EuAu₂Cl₈ (europium gold chloride) (I422, #97)
functional: r2SCAN+rVV10
magnitude of the Eu spin magnetic moment with spin-orbit coupling: 6.55 Bohr magnetons

Pb2MnSbO8 (C2/m)
functional: DFT-r2SCAN
magnitude of the Mn spin magnetic moment with spin-orbit coupling: 3.27 Bohr magnetons

intermetallic V₂Ni₅Pt₅ (C2/m, #12)
functional: DFT-r2SCAN
magnitude of the V spin magnetic moment with spin-orbit coupling: 0.69 Bohr magnetons
total spin moment M_spin with spin–orbit coupling (SOC): 0.92 μB per formula unit

NiO₁₂Ra₂Te₃ (R3̄m, #166)
functional: r2SCAN+U
magnitude of the Ni spin magnetic moment with spin-orbit coupling: 1.71 Bohr magnetons

CaAc₃Mn₄O₁₂ (calcium actinium manganese oxide) (Amm2, #38)
functional: r2SCAN+U
magnitude of the Mn spin magnetic moment with spin-orbit coupling: 3.31 Bohr magnetons
total spin moment M_spin with spin–orbit coupling (SOC): 14.99 μB per formula unit

CCoSiU (P4/nmm, #129)
functional: DFT-r2SCAN
magnitude of the U spin magnetic moment with spin-orbit coupling: 1.13 Bohr magnetons

intermetallic NiPt₅Cu₆ (Immm, #71)
functional: DFT-r2SCAN
magnitude of the Ni spin magnetic moment with spin-orbit coupling: 0.75 Bohr magnetons
total spin moment M_spin with spin–orbit coupling (SOC): 1.04 μB per formula unit

At₄EuO₁₂Pd (C2, #5)
functional: DFT-r2SCAN
magnitude of the Eu spin magnetic moment with spin-orbit coupling: 6.37 Bohr magnetons
total spin moment M_spin with spin–orbit coupling (SOC): 6.54 μB per formula unit

CsCoNpS₃ (cesium cobalt neptunium sulfide) (Cmcm, #63)
functional: r2SCAN+rVV10
magnitude of the Co spin magnetic moment with spin-orbit coupling: 1.93 Bohr magnetons
magnitude of the Np spin magnetic moment with spin-orbit coupling: 2.88 Bohr magnetons

SrIn₂PaI₈ (strontium indium protactinium iodide) (P2/m, #10)
functional: r2SCAN+rVV10
magnitude of the Pa spin magnetic moment with spin-orbit coupling: 0.96 Bohr magnetons

intermetallic U₂Pt₂In (P4/mbm, #127)
functional: DFT-r2SCAN
magnitude of the U spin magnetic moment with spin-orbit coupling: 1.97 Bohr magnetons

intermetallic Ta₄Mo₃Fe (Pmmm, #47)
functional: DFT-r2SCAN
magnitude of the Fe spin magnetic moment with spin-orbit coupling: 1.62 Bohr magnetons

intermetallic TaCoNi₂ (I4/mmm, #139)
functional: DFT-r2SCAN
magnitude of the Co spin magnetic moment with spin-orbit coupling: 1.27 Bohr magnetons

CoTe₂ (cobalt ditelluride) (Pa3̄, #205)
functional: DFT-r2SCAN
magnitude of the Co spin magnetic moment with spin-orbit coupling: 1.13 Bohr magnetons
total spin moment M_spin with spin–orbit coupling (SOC): 0.97 μB per formula unit

Tl₂PbNpI₈ (thallium lead neptunium iodide) (P2/m, #10)
functional: r2SCAN+U
magnitude of the Np spin magnetic moment with spin-orbit coupling: 3.04 Bohr magnetons

intermetallic Ni₇Ir (Fm3̄m, #225)
functional: DFT-r2SCAN
magnitude of the Ir spin magnetic moment with spin-orbit coupling: 0.62 Bohr magnetons
total spin moment M_spin with spin–orbit coupling (SOC): 6.07 μB per formula unit